Simulation summary

* SnHg$_{2}$Cd$_{3}$Se$_{6}$ [C2]: r2SCAN mean distance between the cadmium site and the 6 closest atoms 2.854 Å
* Cd$_{2}$Bi$_{2}$O$_{7}$ [C2/m]: r2SCAN mean distance between the cadmium site and the 6 closest atoms 2.321 Å
* Sn5CdSe6 [C2/m]: r2SCAN mean distance between the cadmium site and the 6 closest atoms 2.898 Å
* Cd3Sn3S4Se2 [C2/m]: PBEsol mean distance between the cadmium site and the 6 closest atoms 2.772 Å
* BaSr$_{2}$CdTe$_{4}$ [P2/m]: PBEsol mean distance between the cadmium site and the 6 closest atoms 3.179 Å
* PbCd$_{2}$Se$_{2}$Te [P3m1], lattice fixed to that of PbSn$_{2}$Se$_{2}$Te: r2SCAN mean distance between the cadmium site and the 6 closest atoms 3.066 Å
* Cd$_{5}$SnS$_{5}$Se [Pm]: PBEsol mean distance between the cadmium site and the 6 closest atoms 2.727 Å
* SnPbCd$_{6}$Se$_{6}$Te$_{2}$ [Pm]: PBEsol mean distance between the cadmium site and the 6 closest atoms 2.870 Å
* BaCdGeS$_{4}$ [P2$_{1}$/m]: r2SCAN mean distance between the cadmium site and the 6 closest atoms 2.782 Å
* Cd3SeTe2 [C2/c]: r2SCAN mean distance between the cadmium site and the 6 closest atoms 2.999 Å
* CaCdMn8As4 [P2/m]: r2SCAN (remark: doubtful: the cells may be in different spin or electronic states, so their differences needn't come from the stated change) mean distance between the cadmium site and the 6 closest atoms 3.046 Å
* Cd10SSeTe8 [C2/m]: PBEsol mean distance between the cadmium site and the 6 closest atoms 2.954 Å
* PbCd2Se3 [P21/m]: PBEsol mean distance between the cadmium site and the 6 closest atoms 2.876 Å
* Cd2Pb4I11Br [Pm]: rVV10 mean distance between the cadmium site and the 6 closest atoms 3.042 Å